compound & space group & system & functional & result \\
\hline
TaAu & #63 & - & TM & D(E) averaged from about 0.2 eV below to about 0.2 eV above E$_F$ 0.704 states/eV per atom; average Fermi velocity 4.458 10⁵ m/s \\
Sc$_3$P$_2$Se & #71 & in the unit cell of Sc$_3$As$_2$Se & GGA-PBEsol & D(E) averaged from about 0.2 eV below to about 0.2 eV above E$_F$ 0.313 states/eV per atom \\
Ga$_3$AlP$_2$Sb$_2$ & #160 & in the unit cell of Ga$_3$AlP$_2$As$_2$ & r2SCAN+SOC & D(E) averaged from about 0.2 eV below to about 0.2 eV above E$_F$ 0.026 states/eV per atom \\
MoW$_2$N$_3$ & #8 & - & r2SCAN+D3(BJ) & D(E) averaged from about 0.2 eV below to about 0.2 eV above E$_F$ 0.496 states/eV per atom \\
TaRuPtNi & #47 & - & SCAN & D(E) averaged from about 0.2 eV below to about 0.2 eV above E$_F$ 0.759 states/eV per atom; average Fermi velocity 2.774 10⁵ m/s \\
TaW$_3$Mo$_4$ & #47 & - & HSE12s & D(E) averaged from about 0.2 eV below to about 0.2 eV above E$_F$ 0.432 states/eV per atom; Hill-averaged shear modulus G$_H$ 151.8 GPa; modulus of elasticity (Hill average) 390.0 GPa; Poisson's ratio (Hill) 0.284; v$_L$ (polycrystal) 5.856 km/s; polycrystalline transverse sound velocity 3.215 km/s \\
TaZrMoS$_6$ & #156 & - & HSE06+D3(BJ) & D(E) averaged from about 0.2 eV below to about 0.2 eV above E$_F$ 0.221 states/eV per atom \\
MnRh2Si & Fm-3m & - & r²SCAN & D(E) averaged from about 0.2 eV below to about 0.2 eV above E$_F$ 0.276 states/eV per atom; average Fermi velocity 5.813 10⁵ m/s; spin polarization P close to the Fermi level 73.18 %; maximum atom-resolved spin moment 3.902 μ_B \\
TaAs & #71 & - & MN15-L & D(E) averaged from about 0.2 eV below to about 0.2 eV above E$_F$ 0.514 states/eV per atom; average Fermi velocity 5.015 10⁵ m/s \\
HfSTe & #187 & - & v2-sregTM & D(E) averaged from about 0.2 eV below to about 0.2 eV above E$_F$ 0.415 states/eV per atom \\
Sr$_4$Cd & #221 & - & WC & D(E) averaged from about 0.2 eV below to about 0.2 eV above E$_F$ 0.967 states/eV per atom; Hill-averaged shear modulus G$_H$ 4.55 GPa; C$_{44}$ 3.29 GPa; polycrystalline transverse sound velocity 1.170 km/s \\
Zr4Ge2CN & P-3m1 & - & GGA-PBEsol & D(E) averaged from about 0.2 eV below to about 0.2 eV above E$_F$ 0.364 states/eV per atom; Hill-averaged shear modulus G$_H$ 93.03 GPa; modulus of elasticity (Hill average) 234.4 GPa; C$_{11}$ 263.3 GPa; C$_{12}$ 99.64 GPa; C$_{13}$ 116.3 GPa \\